Simulation summary

Compound  Symmetry  Functional  Result
MnF5  Pnma  r2SCAN+U+rVV10  electric field gradient Vzz at Mn 6.64 ×10²¹ V/m²; Mn quadrupolar asymmetry parameter ηQ 0.70; magnitude of the Mn quadrupole coupling constant 53.0 MHz; highest Mn NQR frequency 14.7 MHz
Ce₂BaSi₂S₈  Cc  r2SCAN+rVV10  electric field gradient Vzz at Ba 6.27 ×10²¹ V/m²; Ba quadrupolar asymmetry parameter ηQ 0.39; magnitude of the Ba quadrupole coupling constant 35.8 MHz; highest Ba NQR frequency 18.3 MHz